Cu substituting for Ni at the Σ3 (112)[1-10] symmetric tilt grain boundary in CsCl-type NiAl, 1.24 solute atoms per nm²; r2SCAN; minimum Cu–Ni separation 2.47 angstrom; minimum Cu–Al separation 2.48 angstrom; segregation-induced normal expansion of the grain boundary, relative to the undecorated boundary 0.00 angstrom